DFT results

According to PBE, LiCdPO₄ [I-4] (ε_biax = -0.8% in the (110) plane) has a c-axis lattice parameter of 7.546 Å, a mass per unit volume of 3.721 g/cm³, an average nearest-neighbour interatomic distance of 1.715 Å, a shortest Cd nearest-neighbour distance of 2.224 Å, a distance from Cd to its farthest first-shell neighbor of 2.226 Å and an ε⊥ (normal to the (110) plane) of 0.841 %.
Experiment gives unstrained BaTiO3 (tetragonal, P4mm) a band gap of 3.2 eV (approximate). According to GW (G₀W₀@LDA), rhombohedral BaTiO3 [R3m] (+2% biaxial strain in the (0001) plane, other dimensions held) has a calculated E_gap of 4.26 eV.